Computed values

r2SCAN run on orthorhombic NbLi2O3 (Immm), (101) surface plane finished: surface formation energy = 0.98 J m⁻²
r2SCAN run on triclinic Al2MgSi10O24 (P1) finished: bulk modulus K = 18 GPa
r2SCAN+U+rVV10 run on rhombohedral TiPbO3 (R-3) finished: formation energy per atom = -2.52 eV per atom; vs expt.: TiPbO3 (distorted CaTiO3 type, P4mm): formation enthalpy = -2.485 eV/atom (298 K)
r2SCAN+U run on monoclinic Fe5MgO9 (P21/c) finished: modulus of elasticity in shear = 90 GPa, Young's modulus E = 233 GPa
G₀W₀@r2SCAN (with r2SCAN's spin-orbit coupling added) run on half-Heusler IrTaGe finished: calculated direct QP gap (G₀W₀+SOC) = 2.22 eV, calculated minimum direct gap minus fundamental gap from G0W0 with spin-orbit coupling = 0.96 eV
r2SCAN run on tetragonal Co2AcSi2 (P4/nmm) finished: maximum local moment m_max = 0.82 μB, spontaneous magnetization = 0.00 T, magnitude of the spin polarization at the Fermi level = 0.00 %, energy by which FM order is favored over the best competing order = -8 meV per magnetic atom
r2SCAN+rVV10 run on cubic Bi4Si3S12 (I-43d) finished: V/N = 24.5 Å³/atom
r2SCAN run on AlTi4N3 (P63/mmc), (10-11) surface finished: surface formation energy = 2.15 J m⁻²
G₀W₀@r2SCAN (with r2SCAN's spin-orbit coupling added) run on rhombohedral Lu2YO4HSe (R-3m) finished: calculated direct QP gap (G₀W₀+SOC) = 3.59 eV, calculated minimum direct gap minus fundamental gap from G0W0 with spin-orbit coupling = 0.00 eV
r2SCAN run on cubic AlCu (P213), (210) surface plane finished: r2SCAN-calculated chlorine adsorption energy ΔE_Cl = -1.26 eV
r2SCAN run on TaNiB (Pnma), (101) surface, no spin finished: surface formation energy = 3.63 J m⁻²
r2SCAN run on monoclinic Rh2CrSe4 (C2/m) finished: total magnetic moment per atom = 0.00 μ_B/atom
r2SCANh run on triclinic In13CdHg6Cu14BS35 (P1) finished: V/N = 21.6 Å³/atom
r2SCAN run on Zr2TaC3 (P-3m1), dilute Cu solute finished: dilute heat of solution of Cu = 1.91 eV, solution energy of Cu referenced to its chemical potential at saturation = 1.91 eV, misfit volume of Cu = 9.1 Å^3, change in heat of solution ΔH_sol on going from the elemental reference to saturation = 0.00 eV
HSE06 run on hexagonal AgK5P2 (P63/mmc) finished: calculated lowest direct bandgap = 1.20 eV, calculated energy gap including spin-orbit interaction = 1.13 eV
HSE06 run on trirutile Fe2TeO6 finished: calculated lowest direct bandgap = 3.35 eV
r2SCAN run on orthorhombic RuSiAsP (Pnma) finished: formation energy per atom = -0.37 eV per atom
r2SCAN+rVV10 run on monoclinic AlCa3NaAs2Se2 (P2/m), (10-2) surface plane finished: surface formation energy = 0.62 J m⁻²
r2SCAN run on Ba2Sr3O(O2)4 (P1) finished: bulk modulus K = 74 GPa
r2SCAN run on hexagonal Cu3AgO4 (P-6m2), (20-21) surface plane (remark: may be polar) finished: surface formation energy = 0.95 J m⁻²
r2SCAN run on tetragonal TiZrGe (P4/nmm), no spin finished: theoretical density = 6.46 g/cm^3, atomization energy per atom = 5.55 eV per atom, DOS at E_F = 0.804 per eV per atom
r2SCAN+rVV10 run on monoclinic Al4ScRbCTeSe5 (Cm), (100) surface plane (remark: may be polar) finished: surface formation energy = 0.72 J m⁻²
HSE06 run on Ca3Ni2GeSi3O15 (P-1) finished: calculated E_gap = 1.54 eV
r2SCAN run on HfTiRu2 (P4/mmm) finished: total magnetic moment per atom = 0.00 μ_B/atom